First-principles data

Task: estimate the GGA-PBEsol result for the (110) surface of VCoSi [F-43m] (15.3-Å-thick slab) (remark: doubtful: it includes the strain energy of another functional's geometry).
Answer: surface energy 3.10 J/m2

Task: estimate the GGA-PBE result for the (11-20) surface of HfNbCN [R3m] (6.4 Å film).
Answer: surface energy 2.88 J/m2

Task: estimate the GGA-PBE result for the (100) surface of NbSiAs [P4/nmm] (7.0-Å-thick slab).
Answer: surface energy 1.84 J/m2

As measured, Ag (Fm-3m) has a mean surface energy of 1.13 J/m².
Task: estimate the PET-OMAD-S (machine-learned potential) result for the (0001) surface of hcp metallic silver [P6<sub>3</sub>/mmc] (7.1-Å-thick slab).
Answer: surface energy 0.98 J/m2

Task: estimate the GGA-PBE result for the (100) surface of InAlO<sub>3</sub> [C2/m] (19.2-Å-thick slab).
Answer: surface energy 0.39 J/m2

In the lab, Au (Fm-3m) shows a mean surface energy of 1.35 J/m² (solid-vapor interface).
Q: What does GGA-PBEsol give for the (001) surface of Au [Fm-3m] (6.2 Å film)?
A: The surface energy is 1.20 J/m2.

Q: What does PET-OMat-S (machine-learned potential) give for the (11-20) surface of ScNbC<sub>2</sub> [R-3m] (8.0-Å-thick slab)?
A: The surface energy is 2.81 J/m2.

Task: estimate the DFT-LDA result for the (101) surface of Ta2Si [I4/mcm] (3.9 Å film).
Answer: surface energy 2.80 J/m2

Q: What does PET-OMAD-S (machine-learned potential) give for the (111) surface of Ir<sub>2</sub>P (diiridium phosphide) [Fm-3m] (16.1-Å-thick slab)?
A: The surface energy is 2.29 J/m2.

Q: What does GGA-PBEsol give for the (10-10) surface of Fe2P-type dipalladium silicide (11.1-Å-thick slab) (remark: doubtful: it includes the strain energy of another functional's geometry)?
A: The surface energy is 1.87 J/m2.

Task: estimate the GGA-PBEsol result for the (100) surface of BaMgSi [P4/nmm] (4.6 Å film).
Answer: surface energy 0.65 J/m2

Task: estimate the PET-MAD-S 1.6 (machine-learned potential) result for the (010) surface of NbW<sub>3</sub> [Cmmm] (9.0-Å-thick slab).
Answer: surface energy 3.19 J/m2